Q: What does PBE0-D3(BJ)//ωB97X-D3(BJ) give for the gas-phase dissociative ionization e⁻ + SiF(NCO) → SiF⁺ + NCO + 2 e⁻ (remark: not checked against measurements)?
A: The thermodynamic threshold energy at 0 K is 12.39 eV.

Task: estimate the B2GP-PLYP-D3(BJ)//ωB97X-D3(BJ) result for electron attachment to an isolated C2F5I molecule with dissociation into neutral CF2I and the CF3⁻ anion (parent molecule: pentafluoroiodoethane) (remark: not checked against measurements).
Answer: thermodynamic threshold energy at 0 K 2.08 eV

Q: What does ωB97M-V//ωB97X-D3(BJ) give for the Rh(OH)⁺ + O + 2e⁻ channel in electron ionization of gaseous RhO(OH) (remark: not checked against measurements; unsure, as CCSD(T) disagrees; a ground state's spin is unsure)?
A: The thermodynamic threshold energy at 0 K is 12.28 eV.

Q: What does B2GP-PLYP-D3(BJ)//ωB97X-D3(BJ) give for the gas-phase dissociative ionization e⁻ + BMe2(OMe) → BMe(OMe)⁺ + CH3 + 2 e⁻ (remark: not checked against measurements)?
A: The thermodynamic threshold energy at 0 K is 9.90 eV.

Q: What does ωB97M-V//ωB97X-D3(BJ) give for the gas-phase dissociative ionization e⁻ + As(tBu)Cl2 → As(tBu)Cl⁺ + Cl + 2 e⁻ (remark: not checked against measurements)?
A: The thermodynamic threshold energy at 0 K is 11.15 eV.

Task: estimate the B2GP-PLYP-D3(BJ)//ωB97X-D3(BJ) result for the gas-phase dissociative ionization e⁻ + AlHCl → AlH⁺ + Cl + 2 e⁻ (remark: not checked against measurements).
Answer: thermodynamic threshold energy at 0 K 11.76 eV

Task: estimate the ωB97M-V//ωB97X-D3(BJ) result for the gas-phase dissociative electron attachment e⁻ + SiMe2(OtBu) → SiMe2 + OtBu⁻ (remark: not checked against measurements).
Answer: thermodynamic threshold energy at 0 K 1.89 eV

Task: estimate the CCSD(T)//ωB97X-D3(BJ) result for the polar dissociation of an isolated RuH3 molecule by electron impact to isomerized RuH2⁺ and H⁻ (remark: not checked against measurements).
Answer: thermodynamic threshold energy at 0 K 9.27 eV

Task: estimate the CCSD(T)//ωB97X-D3(BJ) result for the gas-phase dissociative electron attachment e⁻ + AlBr3(SMe2) → AlBr2(SMe2)⁻ + Br (remark: not checked against measurements).
Answer: thermodynamic threshold energy at 0 K 2.67 eV

Task: estimate the B2GP-PLYP-D3(BJ)//ωB97X-D3(BJ) result for the H⁻ + GeH(CO)⁺ ion-pair channel of gas-phase GeH2(CO) under electron impact (remark: not checked against measurements).
Answer: thermodynamic threshold energy at 0 K 9.82 eV

Q: What does CCSD(T)//ωB97X-D3(BJ) give for electron attachment to an isolated Ir(SiH3)(CO)3 molecule with dissociation into neutral Ir(CO)3 and the SiH3⁻ anion (remark: not checked against measurements)?
A: The thermodynamic threshold energy at 0 K is 1.82 eV.

Task: estimate the ωB97M-V//ωB97X-D3(BJ) result for the SnCl⁺ + I + 2e⁻ channel in electron ionization of gaseous SnClI (remark: not checked against measurements).
Answer: thermodynamic threshold energy at 0 K 9.74 eV

Task: estimate the B2GP-PLYP-D3(BJ)//ωB97X-D3(BJ) result for the gas-phase ion-pair formation e⁻ + B(vinyl)2 → B(vinyl)⁺ + C2H3⁻ + e⁻ (remark: not checked against measurements; spin-contaminated).
Answer: thermodynamic threshold energy at 0 K 11.82 eV

Task: estimate the PBE0-D3(BJ)//ωB97X-D3(BJ) result for the gas-phase dissociative electron attachment e⁻ + GeH2Et2 → GeHEt2⁻ + H (remark: not checked against measurements).
Answer: thermodynamic threshold energy at 0 K 2.23 eV

Task: estimate the ωB97M-V//ωB97X-D3(BJ) result for the gas-phase dissociative ionization e⁻ + Ti(OiPr)2 → Ti(OiPr)⁺ + OiPr + 2 e⁻ (remark: not checked against measurements).
Answer: thermodynamic threshold energy at 0 K 10.88 eV

Q: What does B2GP-PLYP-D3(BJ)//ωB97X-D3(BJ) give for the PF3⁺ + Ir(PF3)2 + 2e⁻ fragmentation channel of gas-phase Ir(PF3)3 under electron impact (remark: not checked against measurements)?
A: The thermodynamic threshold energy at 0 K is 13.24 eV.

Task: estimate the r²SCAN-D4//ωB97X-D3(BJ) result for the gas-phase dissociative ionization e⁻ + SiF3(OMe) → SiF3 + OCH3⁺ (rearranged) + 2 e⁻ (remark: not checked against measurements).
Answer: thermodynamic threshold energy at 0 K 12.48 eV

Q: What does CCSD(T)//ωB97X-D3(BJ) give for electron attachment to an isolated ZrCl2(NH2) molecule with dissociation into neutral ZrCl2 and the NH2⁻ anion (remark: not checked against measurements)?
A: The thermodynamic threshold energy at 0 K is 3.88 eV.

Task: estimate the B2GP-PLYP-D3(BJ)//ωB97X-D3(BJ) result for the gas-phase dissociative ionization e⁻ + Ru(Me-amd)2(CO) → Ru(Me-amd)2⁺ + CO + 2 e⁻ (Me-amd: N,N'-dimethylacetamidinato) (remark: not checked against measurements; a ground state's spin is unsure).
Answer: thermodynamic threshold energy at 0 K 7.99 eV

Q: What does ωB97M-V//ωB97X-D3(BJ) give for the gas-phase ion-pair formation e⁻ + HfCp2(OH) → HfCp(OH)⁺ + Cp⁻ + e⁻ (remark: not checked against measurements)?
A: The thermodynamic threshold energy at 0 K is 8.65 eV.

Q: What does r²SCAN-D4//ωB97X-D3(BJ) give for the gas-phase ion-pair formation e⁻ + Zr(NMe2)(OH)3 → Zr(NMe2)(OH)2⁺ + OH⁻ + e⁻ (remark: not checked against measurements)?
A: The thermodynamic threshold energy at 0 K is 9.44 eV.

Q: What does ωB97M-V//ωB97X-D3(BJ) give for the gas-phase dissociative electron attachment e⁻ + CF3CF=CHF → CHFCFCF2 + F⁻ (parent molecule: (Z)-1,2,3,3,3-pentafluoropropene) (remark: not checked against measurements)?
A: The thermodynamic threshold energy at 0 K is 1.70 eV.

Task: estimate the ωB97M-V//ωB97X-D3(BJ) result for the Cl⁻ + Si(CF3)Cl2⁺ ion-pair channel of gas-phase Si(CF3)Cl3 under electron impact (remark: not checked against measurements).
Answer: thermodynamic threshold energy at 0 K 9.35 eV

Task: estimate the r²SCAN-D4//ωB97X-D3(BJ) result for the O⁻ + MoCl3⁺ ion-pair channel of gas-phase MoOCl3 under electron impact (remark: not checked against measurements).
Answer: thermodynamic threshold energy at 0 K 13.58 eV

Q: What does ωB97M-V//ωB97X-D3(BJ) give for the gas-phase dissociative ionization e⁻ + YCl2(OEt) → YCl2 + OEt⁺ (rearranged) + 2 e⁻ (remark: not checked against measurements)?
A: The thermodynamic threshold energy at 0 K is 11.32 eV.

Task: estimate the CCSD(T)//ωB97X-D3(BJ) result for the gas-phase dissociative electron attachment e⁻ + ScMe2(OH) → ScMe(OH)⁻ + CH3 (remark: not checked against measurements).
Answer: thermodynamic threshold energy at 0 K 2.11 eV

Q: What does B2GP-PLYP-D3(BJ)//ωB97X-D3(BJ) give for the fragmentation of an isolated MnH(CO)4 molecule into MnH(CO)3⁻ and CO upon electron attachment (remark: not checked against measurements; the double hybrid and the other functionals disagree)?
A: The thermodynamic threshold energy at 0 K is 1.24 eV.

Task: estimate the PBE0-D3(BJ)//ωB97X-D3(BJ) result for the gas-phase dissociative ionization e⁻ + ZnMe2(PH3) → ZnMe(PH3) + CH3⁺ + 2 e⁻ (remark: not checked against measurements).
Answer: thermodynamic threshold energy at 0 K 13.00 eV

Task: estimate the B2GP-PLYP-D3(BJ)//ωB97X-D3(BJ) result for the gas-phase dissociative ionization e⁻ + Mo(CO)4(CNMe) → Mo(CO)4 + CNMe⁺ + 2 e⁻ (CNMe: methyl isocyanide) (remark: not checked against measurements).
Answer: thermodynamic threshold energy at 0 K 13.20 eV

Task: estimate the ωB97M-V//ωB97X-D3(BJ) result for the gas-phase ion-pair formation e⁻ + CF2CFCF2 → C2F3⁻ + CF2⁺ + e⁻ (parent molecule: pentafluoroallyl radical) (remark: not checked against measurements).
Answer: thermodynamic threshold energy at 0 K 12.24 eV

Task: estimate the PBE0-D3(BJ)//ωB97X-D3(BJ) result for the gas-phase dissociative ionization e⁻ + EtOH → CH3CHOH⁺ + H + 2 e⁻ (parent molecule: ethanol).
Answer: thermodynamic threshold energy at 0 K 10.57 eV

Task: estimate the ωB97M-V//ωB97X-D3(BJ) result for the gas-phase dissociative electron attachment e⁻ + PdCp(allyl) → Pd(allyl) + Cp⁻ (remark: not checked against measurements).
Answer: thermodynamic threshold energy at 0 K 1.26 eV